DFT results

When HIrS2 [Pmn2_1, no. 31] is calculated with TASK (remark: doubtful), the average electron effective mass is 0.23 m_e.